DFT results

1. N on O's site with added H near the interface of amorphous Al2O3 on amorphous InGaZnO4, 2.7 Å into the amorphous InGaZnO4 from interface 2: DFT-HSE06 (remark: one site in one model; the defect moves or rebonds away from this site; an unsure charge correction; the passivant doesn't stay bonded at the defect; a nearby site is lower; a lower state of another sort isn't counted; includes a wider rearrangement of the stack; not checked against measurements) energy to release H to an interstitial site 4.7 Å into amorphous InGaZnO4, Fermi level at the VBM of amorphous InGaZnO4 -0.84 eV, binding energy relative to interstitial H 4.7 Å into amorphous InGaZnO4, bound positive, midgap Fermi level of amorphous InGaZnO4 -0.84 eV